Task: estimate the MS0 result for a neutral Te vacancy (6-fold site) in PdSnTe4 (P2/m) (24-atom cell, from the pure elements) (remark: doubtful: it includes the strain energy of another functional's geometry).
Answer: defect formation energy 1.02 eV

Task: estimate the r²SCAN result for neutral Vac(O) (site 5 of 5) in ordered Mg0.2Cd0.2Zn0.6O (#8) (30-atom cell, chemical potentials of the pure elements).
Answer: defect formation energy 3.44 eV

Q: What does r²SCAN give for a neutral As vacancy in La6P3As2Bi (P-1) (36-atom cell, from the pure elements)?
A: The defect formation energy is 3.27 eV.

Task: estimate the HSE result for neutral Vac(As) in As1 Be1 Li1 (#186) (72-atom cell, chemical potentials of the pure elements) (remark: doubtful: it includes the strain energy of another functional's geometry).
Answer: defect formation energy 4.49 eV

Task: estimate the HSE06+D3(BJ) result for neutral Vac(Se) in Se2 Te1 (#5) (24-atom supercell, Te-rich conditions) (remark: doubtful: it includes the strain energy of another functional's geometry).
Answer: defect formation energy 1.56 eV

Task: estimate the MACE-MPA-0 (machine-learned potential) result for neutral Al(Ag) (5-fold site) in Ag2 Al2 Ba1 (#129) (30-atom cell, chemical potentials of the pure elements).
Answer: defect formation energy -0.11 eV

Task: estimate the r²SCAN result for neutral Vac(Pb) (site 2 of 4) in Pb7 S1 Te6 (#2) (28-atom cell, chemical potentials of the pure elements).
Answer: defect formation energy 2.29 eV

Task: estimate the GGA-PBEsol result for a neutral Si vacancy in Ag3SiTe4 (Pmn21) (32-atom cell, from the pure elements).
Answer: defect formation energy 1.71 eV

Q: What does PET-OMat-S (machine-learned potential) give for neutral Vac(Zn) in B1 Ir2 Zn2 (#127) (40-atom cell, chemical potentials of the pure elements)?
A: The defect formation energy is 0.96 eV.

Task: estimate the r²SCAN result for neutral Vac(K) (18-fold site) in As2 Cu3 K3 (#166) (32-atom cell, chemical potentials of the pure elements).
Answer: defect formation energy 1.73 eV

Q: What does MS1 give for neutral Hf(Ir) in Au3 Hf3 Ir2 (#189) (24-atom cell, chemical potentials of the pure elements) (remark: doubtful: it includes the strain energy of another functional's geometry)?
A: The defect formation energy is 2.96 eV.

Q: What does DFT-LDA give for a neutral Sn vacancy in V6SnGe (Pm-3) (32-atom cell, from the pure elements) (remark: doubtful: it includes the strain energy of another functional's geometry)?
A: The defect formation energy is 4.51 eV.

Q: What does mBEEF give for a neutral S-on-Se antisite (site 3 of 3) in Hf3ZrS5Se3 (P3m1) (36-atom cell, from the pure elements) (remark: doubtful: it includes the strain energy of another functional's geometry)?
A: The defect formation energy is -0.53 eV.

Task: estimate the SevenNet-0 (machine-learned potential) result for neutral Vac(Y) in Al3 Ge1 Pt4 Y2 (#115) (30-atom cell, chemical potentials of the pure elements).
Answer: defect formation energy 3.40 eV

Task: estimate the HSE result for a neutral O interstitial in WMo3Se6Te2 (Imm2) (24-atom cell, from the pure elements) (remark: doubtful: it includes the strain energy of another functional's geometry).
Answer: defect formation energy 1.33 eV

Q: What does DFT-LDA give for neutral Zn(Te) in Sb2 Te1 Zn1 (#160) (28-atom cell, chemical potentials of the pure elements) (remark: doubtful: it includes the strain energy of another functional's geometry)?
A: The defect formation energy is 2.68 eV.